crystal  functional  heat of formation [eV/atom]  lab value
Th3P4-type Zr3N4  DFT-PBE  -1.48  -
β-MoMgO4  DFT-HSE06  -2.32  formation enthalpy = -329.9 kcal/mol (298 K)